Compound; System; Method; d(F–Hf) for the bond to the surface before the kick [Å]; net Bader charge of the kicked fluorine atom prior to recoil [e]; Average QTAIM charge of the Hf atoms directly bonded to it before the impulse [e]
fluorinated monoclinic HfO2(-111), with 18.3 F per nm²; recoil ejection of F from the surface, kick 25° from the outward normal at a random open azimuth to the F atom, which has 1 F-Hf bond to the surface and is outermost, 1.31 nm² cell at 0 K; r2SCAN meta-GGA; 1.88; -0.64; 2.73